First-principles data

r2SCAN+DMFT at 600 K with no U on the anions, paramagnetic gives Sr4Ti3TaO12 (space group Im-3m) (double counting: following, bands: r2scan, kelvin: 600, wavelength: 5000) a DMFT energy of the lowest plasmon for the most conductive or the average polarisation of 1.20 eV.
r2SCAN+DMFT at 600 K with no U on the anions, paramagnetic gives TiNbO4 (space group I4_1md) (double counting: following, bands: r2scan, kelvin: 600, wavelength: 5000) a DMFT energy of the lowest plasmon for the most conductive or the average polarisation of 1.71 eV.
r2SCAN+DMFT at 600 K with no U on the anions, paramagnetic predicts that Sc8Hf3TaN12 (space group C2) has a DMFT energy of the lowest plasmon for the most conductive or the average polarisation of 2.29 eV.
r2SCAN+DMFT at 600 K with no U on the anions, paramagnetic predicts that Sc5Ti3N8 (space group R-3m) has a DMFT energy of the lowest plasmon for the most conductive or the average polarisation of 1.84 eV.